r²SCAN run on Sc8Au6InGa (C2/m) finished: formation energy = -0.81 eV/atom
r²SCAN run on orthorhombic ordered VS₀.₅Se₁.₅ (Pmn2₁, orthorhombic) (remark: doubtful: it includes the strain energy of another functional's geometry) finished: formation energy = -0.89 eV/atom
r2SCAN+rVV10 run on Rb2KNF6 (Fm-3m) finished: formation energy = -1.76 eV/atom
r2SCAN+D3(BJ) run on monoclinic InGaAlTe₃ (Cm, monoclinic) finished: formation energy = -0.43 eV/atom
RPA@r2SCAN run on PdNiGe (P4/nmm) finished: formation energy = -0.44 eV/atom
MS2 run on tetragonal Ti₂MnIn (P4/mmm, tetragonal) finished: formation energy = -0.32 eV/atom
MACE-MPA-0 (machine-learned potential) run on tetragonal Sc₂ZnAl (P4/mmm, tetragonal) finished: formation energy = -0.42 eV/atom
r²SCAN run on tetragonal Sc₄ZrCd₅ (P4/mmm, tetragonal) finished: formation energy = -0.29 eV/atom
rev-vdW-DF2 run on monoclinic Mn₂CAs₂O₂ (C2/m, monoclinic) finished: formation energy = -0.28 eV/atom
revTPSS run on Sc4RuAg3 (P4/mmm) finished: formation energy = -0.35 eV/atom
TM run on trigonal Ta₂NbSiC₄ (P3m1, trigonal) finished: formation energy = 0.04 eV/atom
GGA-PBEsol run on tetragonal MnFeIr₂Co₂Pb₂ (P-4m2, tetragonal) finished: formation energy = 0.33 eV/atom
GGA-PBE run on tetragonal Ho₄Mn₄In₇ (I4/mmm, tetragonal) finished: formation energy = -0.16 eV/atom
LDA run on SrB2O3F2 (P31m) finished: formation energy = -3.43 eV/atom
HSE06 run on hexagonal Hf₃Ta₃GeSi₂ (P-62m, hexagonal) finished: formation energy = -0.60 eV/atom
MACE-MPA-0 (machine-learned potential) run on monoclinic FePd₂PtNi₄ (P2/m, monoclinic) finished: formation energy = -0.04 eV/atom
GGA-PBEsol run on tetragonal CdCoOS (P4/nmm, tetragonal) finished: formation energy = -0.53 eV/atom
SCAN run on orthorhombic ordered Sn₀.₂₅Si₀.₂₅Ge₀.₅ (Pmm2, orthorhombic) (remark: doubtful: it includes the strain energy of another functional's geometry) finished: formation energy = 0.10 eV/atom
r2SCAN+SOC run on tetragonal PtPdZnGa (P4mm, tetragonal) finished: formation energy = -0.57 eV/atom
GGA-PBEsol run on monoclinic TiTa₃C₄ (C2/m, monoclinic) finished: formation energy = -0.77 eV/atom
GGA-PBEsol run on tetragonal PtCd₃ (I4/mmm, tetragonal) finished: formation energy = -0.21 eV/atom
TM run on C10H6Se2 (P-1) (remark: doubtful: it includes the strain energy of another functional's geometry) finished: formation energy = 0.08 eV/atom
r²SCAN run on Cu2AgIn4 (R-3m) finished: formation energy = -0.03 eV/atom
r2SCAN-L run on hexagonal HfRuGe (P-62m, hexagonal) (remark: doubtful: it includes the strain energy of another functional's geometry) finished: formation energy = -0.72 eV/atom
r²SCAN run on triclinic ordered Hf₀.₅Ti₀.₅SnSe₄ (P-1, triclinic) (remark: doubtful: it includes the strain energy of another functional's geometry) finished: formation energy = -0.86 eV/atom
HSE06 run on trigonal K₂ZnCoH₆ (P-3m1, trigonal) finished: formation energy = -0.19 eV/atom
PET-OMat-S (machine-learned potential) run on cubic CoGe finished: formation energy = -0.21 eV/atom
rVV10 run on monoclinic NbSn₂Te₃SSe₂ (Cm, monoclinic) finished: formation energy = -0.35 eV/atom
r²SCAN run on trigonal LaPtInO₆ (P312, trigonal) finished: formation energy = -1.68 eV/atom
LDA run on tetragonal NbSiSe (P4/nmm, tetragonal) (remark: doubtful: it includes the strain energy of another functional's geometry) finished: formation energy = -0.72 eV/atom
HSE06 run on Mg4La2PtAg (Amm2) finished: formation energy = -0.52 eV/atom
optB88-vdW run on C2H8Cl2N4Te2Zn (P-1) (remark: doubtful: it includes the strain energy of another functional's geometry) finished: formation energy = -0.31 eV/atom